DFT results

crystal & case & functional & remark & result \\
\hline
amorphous indium-zinc oxide (1:2 In:Zn) & Zn atom (bonded to 4 O at 1.95 to 2.00 Å), pristine, quenched model 3 & DFT (r2SCAN) & such values missed their lab check; a learned potential made the glass & ⁶⁷Zn quadrupole coupling constant (C_Q) -19.0 MHz; EFG tensor asymmetry 0.29 \\
amorphous gallium-zinc oxide (5:1 Ga:Zn) & Zn atom (bonded to 4 O; 3.40 Å from the defect) at an O vacancy (charge +2; the missing O was bonded to 3 Ga; nearest metals Ga at 2.2 Å, Ga at 2.3 Å, Ga at 2.4 Å, Ga at 2.9 Å and Ga at 3.3 Å) & DFT (r2SCAN) & such values missed their lab check; a learned potential made the glass & ⁶⁷Zn quadrupole coupling constant (C_Q) -10.8 MHz; EFG tensor asymmetry 0.52 \\
amorphous indium-zinc oxide (1:5 In:Zn) & Zn atom (bonded to 4 O; 2.39 Å from the defect) at interstitial H (charge +1; as a hydroxyl; nearest metals Zn at 2.4 Å, Zn at 2.4 Å, Zn at 2.5 Å, Zn at 2.8 Å and Zn at 2.8 Å) & DFT (r2SCAN) & such values missed their lab check; a learned potential made the glass & ⁶⁷Zn quadrupole coupling constant (C_Q) 26.3 MHz; EFG tensor asymmetry 0.32 \\
amorphous gallium-zinc oxide (1:1 Ga:Zn) & Zn atom (bonded to 4 O; 2.43 Å from the defect) at interstitial H (charge -1; as a hydroxyl; nearest metals Zn at 2.4 Å, Ga at 2.5 Å, Ga at 2.6 Å, Zn at 2.7 Å and Ga at 3.0 Å) & LAK on r2SCAN geometries & such values missed their lab check; a learned potential made the glass; metals trap two of the electrons; includes a lasting rearrangement of the glass & ⁶⁷Zn quadrupole coupling constant (C_Q) -22.6 MHz \\
amorphous indium-zinc oxide (1:3 In:Zn) & Zn atom (bonded to 3 O; to 4 O without the defect; 2.61 Å from the defect) at an O vacancy holding one H (charge +1; as H on metal; the missing O was bonded to 3 In and 1 Zn; nearest metals In at 2.0 Å, In at 2.3 Å, Zn at 2.6 Å, In at 2.7 Å and In at 3.6 Å) & LAK on r2SCAN geometries & such values missed their lab check; a learned potential made the glass & ⁶⁷Zn quadrupole coupling constant (C_Q) 38.5 MHz \\
amorphous In-Ga-Zn oxide (In:Ga:Zn = 5:1:6) & Zn atom (bonded to 4 O; to 5 O without the defect; 3.87 Å from the defect) at an O vacancy holding one H (charge +1; as H on metal; the missing O was bonded to 2 In and 2 Zn; nearest metals Zn at 2.0 Å, In at 2.1 Å, In at 2.1 Å, Ga at 3.7 Å and Ga at 3.7 Å) & LAK on r2SCAN geometries & such values missed their lab check; a learned potential made the glass; includes a lasting rearrangement of the glass & ⁶⁷Zn quadrupole coupling constant (C_Q) 26.0 MHz \\
amorphous InGaZnO$_4$ (a-InGaZnO$_4$) & Zn atom (bonded to 4 O; 3.91 Å from the defect) at an O vacancy with one H 3.5 Å away (charge -1; as H on metal; the missing O was bonded to 3 In and 1 Ga; the metals nearest to the vacant site are In at 1.6 Å, In at 1.8 Å, In at 2.2 Å, Zn at 3.5 Å and Ga at 3.6 Å) & DFT (r2SCAN) & such values missed their lab check; a learned potential made the glass; metals trap two of the electrons, and in HSE06 such forms are almost never as stable as charge +1 & ⁶⁷Zn quadrupole coupling constant (C_Q) 34.7 MHz; EFG tensor asymmetry 0.25 \\
amorphous mixed oxide of indium, gallium and zinc in the atomic proportions 2:1:3 & Zn atom (bonded to 4 O; 3.67 Å from the defect) at an O vacancy (charge 0; the missing O was bonded to 1 In, 1 Ga and 2 Zn; nearest metals Zn at 1.6 Å, Zn at 1.6 Å, In at 2.0 Å, Ga at 2.3 Å and Zn at 3.3 Å) & DFT (r2SCAN) & such values missed their lab check; a learned potential made the glass & ⁶⁷Zn quadrupole coupling constant (C_Q) 20.1 MHz; EFG tensor asymmetry 0.54 \\
amorphous gallium-zinc oxide (1:5 Ga:Zn) & Zn atom (bonded to 5 O at 1.99 to 2.23 Å), pristine, quenched model 6 & HSE06 on r2SCAN geometries & such values missed their lab check; a learned potential made the glass & ⁶⁷Zn quadrupole coupling constant (C_Q) -11.8 MHz \\
amorphous gallium-zinc oxide (1:2 Ga:Zn) & Zn atom (bonded to 4 O; 3.59 Å from the defect) at an O vacancy holding one H (charge -1; as H on metal; the missing O was bonded to 1 Ga and 2 Zn; nearest metals Zn at 1.5 Å, Ga at 1.6 Å, Zn at 1.9 Å, Ga at 3.2 Å and Zn at 3.2 Å) & LAK on r2SCAN geometries & such values missed their lab check; a learned potential made the glass; metals trap two of the electrons, and in HSE06 such forms are almost never as stable as charge +1 & ⁶⁷Zn quadrupole coupling constant (C_Q) 24.0 MHz \\
amorphous mixed oxide of indium, gallium and zinc in the atomic proportions 1:1:4 & Zn atom (bonded to 5 O; 2.66 Å from the defect) at interstitial H (charge +1; as a hydroxyl; nearest metals Zn at 2.4 Å, Zn at 2.5 Å, Zn at 2.5 Å, Zn at 2.7 Å and In at 3.2 Å) & LAK on r2SCAN geometries & such values missed their lab check; a learned potential made the glass & ⁶⁷Zn quadrupole coupling constant (C_Q) -15.3 MHz \\
amorphous In-Ga-Zn oxide (In:Ga:Zn = 1:3:6) & Zn atom (bonded to 4 O; 3.26 Å from the defect) at interstitial H (charge -1; as H on metal; nearest metals Zn at 1.7 Å, Zn at 1.7 Å, Zn at 3.1 Å, Zn at 3.1 Å and Zn at 3.3 Å) & HSE06 on r2SCAN geometries & such values missed their lab check; a learned potential made the glass; usually not the lowest form at this charge & ⁶⁷Zn quadrupole coupling constant (C_Q) 17.3 MHz \\
amorphous In-Zn oxide (In:Zn = 1:1) & Zn atom (bonded to 4 O; 3.61 Å from the defect) at interstitial H (charge -1; as H on metal; nearest metals Zn at 1.6 Å, Zn at 1.6 Å, In at 2.9 Å, In at 2.9 Å and In at 3.2 Å) & HSE06 on r2SCAN geometries & such values missed their lab check; a learned potential made the glass; usually not the lowest form at this charge; includes a lasting rearrangement of the glass; the sign means little, as η is near 1 & ⁶⁷Zn quadrupole coupling constant (C_Q) -23.2 MHz \\
amorphous mixed oxide of indium, gallium and zinc in the atomic proportions 4:1:1 & Zn atom (bonded to 4 O; 3.85 Å from the defect) at an O vacancy holding one H (charge +1; as H on metal; the missing O was bonded to 3 In and 1 Zn; nearest metals In at 2.2 Å, In at 2.3 Å, Zn at 2.5 Å, In at 2.6 Å and Ga at 3.3 Å) & LAK on r2SCAN geometries & such values missed their lab check; a learned potential made the glass & ⁶⁷Zn quadrupole coupling constant (C_Q) -30.5 MHz \\
amorphous mixed oxide of indium, gallium and zinc in the atomic proportions 5:1:3 & Zn atom (bonded to 4 O; to 5 O without the defect; 2.36 Å from the defect) at an O vacancy holding one H (charge +1; as H on metal; the missing O was bonded to 2 In and 2 Zn; nearest metals In at 1.9 Å, Zn at 2.0 Å, Zn at 2.4 Å, In at 2.6 Å and Ga at 3.5 Å) & HSE06 on r2SCAN geometries & such values missed their lab check; a learned potential made the glass & ⁶⁷Zn quadrupole coupling constant (C_Q) -19.7 MHz \\
amorphous In-Zn oxide (In:Zn = 2:1) & Zn atom (bonded to 5 O; to 4 O without the defect; 2.42 Å from the defect) at interstitial H (charge +1; as a hydroxyl; nearest metals Zn at 2.4 Å, In at 2.6 Å, In at 2.8 Å, In at 2.8 Å and In at 3.4 Å) & DFT (r2SCAN) & such values missed their lab check; a learned potential made the glass; includes a lasting rearrangement of the glass & ⁶⁷Zn quadrupole coupling constant (C_Q) 18.4 MHz; EFG tensor asymmetry 0.24 \\
amorphous mixed oxide of indium, gallium and zinc in the atomic proportions 2:3:1 & Zn atom (bonded to 4 O; 3.94 Å from the defect) at an O vacancy holding one H (charge +1; as H on metal; the missing O was bonded to 3 In and 1 Ga; nearest metals In at 2.3 Å, In at 2.4 Å, Ga at 2.4 Å, In at 2.5 Å and Ga at 2.8 Å) & LAK on r2SCAN geometries & such values missed their lab check; a learned potential made the glass & ⁶⁷Zn quadrupole coupling constant (C_Q) 22.2 MHz \\
amorphous mixed oxide of indium, gallium and zinc in the atomic proportions 3:1:1 & Zn atom (bonded to 4 O; 3.97 Å from the defect) at an O vacancy holding one H (charge +1; as H on metal; the missing O was bonded to 2 In and 2 Zn; nearest metals Zn at 1.9 Å, Zn at 1.9 Å, In at 2.1 Å, In at 2.5 Å and Zn at 3.7 Å) & LAK on r2SCAN geometries & such values missed their lab check; a learned potential made the glass & ⁶⁷Zn quadrupole coupling constant (C_Q) 19.2 MHz \\
amorphous Ga-Zn oxide (Ga:Zn = 2:1) & Zn atom (bonded to 4 O at 1.92 to 2.06 Å), defect-free, quenched sample 7 & DFT (r2SCAN) & such values missed their lab check; a learned potential made the glass & ⁶⁷Zn quadrupole coupling constant (C_Q) 16.6 MHz; EFG tensor asymmetry 0.37 \\
amorphous mixed oxide of indium, gallium and zinc in the atomic proportions 1:2:1 & Zn atom (bonded to 4 O; 2.89 Å from the defect) at an O vacancy (charge 0; the missing O was bonded to 1 In and 2 Ga; nearest metals Ga at 1.5 Å, Ga at 1.6 Å, In at 2.3 Å, Zn at 2.9 Å and Zn at 2.9 Å) & HSE06 on r2SCAN geometries & such values missed their lab check; a learned potential made the glass & ⁶⁷Zn quadrupole coupling constant (C_Q) 17.4 MHz \\
amorphous mixed oxide of indium, gallium and zinc in the atomic proportions 3:2:1 & Zn atom (bonded to 4 O at 1.90 to 2.03 Å), pristine, quenched model 8 & HSE06 on r2SCAN geometries & such values missed their lab check; a learned potential made the glass & ⁶⁷Zn quadrupole coupling constant (C_Q) -23.5 MHz \\
amorphous mixed oxide of indium, gallium and zinc in the atomic proportions 1:3:2 & Zn atom (bonded to 4 O; 3.29 Å from the defect) at an O vacancy (charge +2; the missing O was bonded to 3 Ga and 1 Zn; nearest metals Ga at 2.1 Å, Ga at 2.3 Å, Ga at 2.3 Å, Zn at 2.4 Å and Ga at 3.0 Å) & HSE06 on r2SCAN geometries & such values missed their lab check; a learned potential made the glass & ⁶⁷Zn quadrupole coupling constant (C_Q) 46.9 MHz \\
amorphous In-Zn oxide (In:Zn = 5:1) & Zn atom (bonded to 4 O; 3.48 Å from the defect) at an O vacancy holding one H (charge +1; as H on metal; the missing O was bonded to 3 In and 1 Zn; nearest metals In at 1.8 Å, In at 2.0 Å, Zn at 2.2 Å, In at 2.4 Å and In at 3.4 Å) & DFT (r2SCAN) & such values missed their lab check; a learned potential made the glass; includes a lasting rearrangement of the glass & ⁶⁷Zn quadrupole coupling constant (C_Q) -23.5 MHz; EFG tensor asymmetry 0.46 \\